| Formula | Space group | Case | Theory | Calculated E_gap (HOMO-LUMO) [eV] |
|---|---|---|---|---|
| Ga₅AlSb₆ | Pmm2 | Si_Al center, 1 in 4 | DFT-LDA | 0.000 |
| Pb₃SnSe₄ | I4/mmm | neutral v_Se center (next to 5 Pb and 1 Sn), 32-atom cell | HSE | 0.000 |
| Sn3Ge3Si | Cm | neutral Ge-on-Si antisite (site 1 of 2), 42-atom cell | HISS | 0.019 |
| Al₂NP | R3m | C_N center, 1 in 7 | r2SCAN+D3(BJ) | 0.000 |
| Sr2AuSb | Fm-3m | neutral Au vacancy, 32-atom cell | r²SCAN | 0.000 |
| Ba₂CuBiO₆ | I4/mmm | Cd_Cu center, 1 in 4 | MS-PBEl | 0.000 |
| Y4CSn2 | I4/mmm | Sb substituting for Sn, 1 in 10 | GGA-PBEsol | 0.000 |
| CdHg6Te7 | R3m | - | HSE | 0.130 |